Tl3AsS3 (P213) (temperature: 300) was studied in r²SCAN+rVV10, where its lattice thermal conductivity κ$_{L}$ in the c direction at 300 K from the phonon BTE with the r2SCAN functional equals 0.40 W m-1 K-1.
Within r2SCAN, magnesium hafnium gold boride (MgHfAuB$_{3}$) (P$\bar{3}$m1) is found to have a bulk modulus K of 163 GPa.
Within r2SCAN, Rb2MgI4 (P21/m) is found to have a formation energy per atom of -1.52 eV per atom.
Within r²SCAN's bands fitted to HSE06's (with spin-orbit coupling), CsKIn2Sb8 (Pmn21) is found to have an E$_{g}$ used (HSE06+SOC) of 0.60 eV.
Within r2SCAN, Chevrel-phase YbMo$_{6}$S$_{8}$ is found to have a shear modulus of 32 GPa and an E of 84 GPa.
The (110) surface of Nb6PtAl (Pm-3) was studied in r2SCAN, where its vacuum work function equals 4.01 eV.
thorium beryllium boride (ThBeB$_{3}$) (P4/mbm) was studied in PBEsol, where its bulk modulus K equals 162 GPa.
A (0 0 1)-oriented surface of lanthanum vanadium oxide (LaV$_{3}$O$_{9}$) (P2$_{1}$/m) was studied in r2SCAN, where its surface energy σ equals 0.41 J/m².
LaSb$_{3}$Te$_{7}$Se$_{2}$ (C222$_{1}$) (gap: HSE06, wavelength: 589, thickness: 50) was studied in an independent-particle absorption spectrum (r²SCAN, shifted to HSE06's gap), where its calculated optical absorption edge minus bandgap equals 0.11 eV, its real refractive index (589 nm) equals 4.72 and its double refraction for 589 nm light equals 0.882.
Sc$_{2}$TcCu intermetallic (P4/mmm) was studied in r2SCAN, where its magnetization M equals 0.00 μ_B/atom.
Li$_{3}$ScMo$_{2}$Ir$_{6}$ intermetallic (Immm) was studied in r²SCAN+rVV10, where its formation energy per atom equals -0.36 eV per atom.
vanadium chromium carbide (V$_{4}$CrC$_{4}$) (I4/m) was studied in r2SCAN, where its shear modulus equals 170 GPa and its E equals 407 GPa.
Within PBEsol, barium mercury silicide (Ba$_{4}$HgSi) (I4) is found to have a shear modulus of 10 GPa and an E of 25 GPa.
strontium nickel hydride (SrNiH$_{3}$) (Cmcm) was studied in r2SCAN, where its formation energy per atom equals -0.47 eV per atom.
Within G0W0 from r²SCAN, with spin-orbit coupling where it matters, averaged at 300 K, over all directions, WSBr (F$\bar{4}$3m) is found to have an average hole effective mass (G0W0) of 14.73 mₑ.
SbI$_{4}$ (P$\bar{4}$3m) was studied in r²SCAN+rVV10, where its a-axis plasma frequency equals 2.44 eV, its plasma frequency ω$_{p}$ along b equals 2.44 eV, its ω$_{p}$,c equals 2.44 eV and its ω$_{p}$ (maximum over directions) equals 2.44 eV.
Gd8W9Mo3O48 (R3) was studied in HSE06, where its mean atomic volume equals 23.2 Å³/atom.
Within r²SCAN with the coupling to phonons, Ti2O3 (C2/m) (spin-orbit: if heavy) is found to have an electronic heat capacity coefficient calculated with r2SCAN, after any correction for spin-orbit interaction of 3.43 mJ/(mol K²).
silver magnesium fluoride (Ag$_{2}$MgF$_{8}$) (P4/mcc) was studied in HSE06, where its calculated smallest valence-to-conduction band separation at the same k-point equals 3.21 eV.
Within r2SCAN, ordered Tc$_{4}$Ge$_{0.5}$Si$_{0.5}$ (Amm2) is found to have a magnetization M of 0.00 μ_B/atom.
Within r2SCAN, the (0 1 $\bar{1}$) K$_{2}$GeH$_{2}$ surface (P$\bar{1}$) is found to have a surface energy σ of 0.13 J/m².
Within r2SCAN, calcium gold oxide (CaAuO$_{2}$) (Cmce) is found to have a shear modulus of 37 GPa and an E of 99 GPa.
Within r²SCAN+rVV10, the (1-11) surface of Cs4Te3SeS2 (P1) is found to have a surface energy σ of 0.26 J/m².
MnCoRuSb (F-43m) was studied in r2SCAN, where its D$_{calc}$ equals 9.79 g/cm3, its energy relative to competing phases equals 43 meV atom⁻¹, its cohesion energy equals 4.38 eV per atom and its density of states at the Fermi energy equals 0.32 per eV per atom.
Within DD-r²SCANH with spin-orbit coupling, NaGaGeSe4 (I-4) is found to have a calculated band gap of 3.34 eV.
Within r2SCAN, the (150) surface of FeCo2Si6 (Cmcm) (no spin) is found to have a vacuum work function of 5.02 eV.
Within r2SCAN, orthorhombic CaHfO3 (Pnma) is found to have a bulk modulus K of 170 GPa.
Within r2SCAN, ZnSi$_{2}$C$_{2}$ (R3m) is found to have a formation energy per atom of 0.00 eV per atom.
Within r2SCAN, zirconium tin oxide (Zr$_{5}$Sn$_{3}$O) (P6$_{3}$/mcm) is found to have a formation energy per atom of -1.14 eV per atom.
BaCaMg$_{4}$Bi$_{4}$ intermetallic (P$\bar{3}$m1) was studied in HSE06, where its calculated smallest valence-to-conduction band separation at the same k-point equals 1.07 eV.
Within r2SCAN, SrSn3 (R-3m) is found to have a magnetization M of 0.00 μ_B/atom.
Within r2SCAN, the (3 1 0) ordered Mg$_{0.2}$Cd$_{0.8}$Cu surface (P4/m) is found to have a surface energy σ of 1.05 J/m².